| Crystal | Case | Method | Remark | Initial-state O 1s binding-energy shift (relative to its element's mean in the defect-free film) [eV] | Initial-state O 1s binding-energy shift (relative to the same atom without the defect) [eV] |
|---|---|---|---|---|---|
| InGaZnO4 (amorphous, low density, 4.75 g/cm³) | O atom (bonded to 3 In and 1 Ga; 3.37 Å from the defect) at an O vacancy holding one H (charge -1; as H on metal; the missing O was bonded to 2 In and 1 Zn; nearest metals In at 1.4 Å, In at 2.4 Å, Zn at 2.6 Å, Ga at 3.1 Å and In at 3.7 Å) | r2SCAN meta-GGA | not checked against measurements; a learned potential made the glass; metals trap two of the electrons, and in HSE06 such forms are almost never as stable as charge +1; without the cell's charged background, about 0.2 eV higher per unit of positive charge; with the core hole its sign may differ | -0.41 | -0.08 |
| amorphous In-Ga-Zn oxide (In:Ga:Zn = 1:3:2) | O atom (bonded to 2 Ga and 1 Zn; to 2 Ga and 2 Zn without the defect; 3.30 Å from the defect) at an O vacancy holding one H (charge -1; as H on metal; the missing O was bonded to 3 Ga and 1 Zn; nearest metals Ga at 2.0 Å, Ga at 2.2 Å, Ga at 2.4 Å, Zn at 2.4 Å and Ga at 3.0 Å) | r2SCAN meta-GGA | not checked against measurements; a learned potential made the glass; it may ionize in a larger cell; metals trap two of the electrons, and in HSE06 such forms are almost never as stable as charge +1; includes a lasting rearrangement of the glass; without the cell's charged background, about 0.2 eV higher per unit of positive charge; with the core hole its sign may differ | -0.01 | -0.02 |
| amorphous phase of In-Ga-Zn-O with 2:1:1 cation stoichiometry | O atom (bonded to 3 In; 3.23 Å from the defect) at an O vacancy (charge 0; the missing O was bonded to 1 In and 2 Ga; nearest metals In at 1.5 Å, Ga at 1.7 Å, Ga at 2.8 Å, Zn at 3.2 Å and Zn at 3.3 Å) | r2SCAN meta-GGA | not checked against measurements; a learned potential made the glass; with the core hole its sign may differ | -0.34 | -0.01 |
| amorphous phase of In-Ga-Zn-O with 10:1:1 cation stoichiometry | O atom (neighbours Ga at 1.87 Å (which has 4 O), In at 2.11 Å (4 O), In at 2.15 Å (5 O); 2.5 Å from the defect) at an O vacancy (charge 0; the missing O was bonded to 3 In; nearest metals In at 1.8 Å, In at 2.3 Å, In at 2.3 Å, In at 3.1 Å and In at 3.6 Å) | r2SCAN meta-GGA | not checked against measurements; a learned potential made the glass; it may ionize in a larger cell; with the core hole its sign may differ | 0.45 | 0.27 |
| amorphous phase of In-Ga-Zn-O with 3:1:2 cation stoichiometry | O atom (bonded to 3 In and 1 Zn; 2.92 Å from the defect) at interstitial H (charge +1; as a hydroxyl; nearest metals Zn at 2.3 Å, Zn at 2.3 Å, Zn at 2.5 Å, In at 2.6 Å and In at 2.7 Å) | r2SCAN meta-GGA | not checked against measurements; a learned potential made the glass; without the cell's charged background, about 0.2 eV higher per unit of positive charge; with the core hole its sign may differ | 0.20 | -0.02 |
| amorphous In-Ga-Zn oxide (In:Ga:Zn = 1:1:4) | O atom (bonded to 4 Zn; 2.58 Å from the defect) at an O vacancy holding one H (charge -1; as H on metal; the missing O was bonded to 1 Ga and 2 Zn; nearest metals Zn at 1.6 Å, Zn at 1.7 Å, Zn at 2.1 Å, Zn at 2.2 Å and Zn at 3.3 Å) | r2SCAN meta-GGA | not checked against measurements; a learned potential made the glass; it may ionize in a larger cell; metals trap two of the electrons, and in HSE06 such forms are almost never as stable as charge +1; includes a lasting rearrangement of the glass; without the cell's charged background, about 0.2 eV higher per unit of positive charge; with the core hole its sign may differ | -0.11 | -0.12 |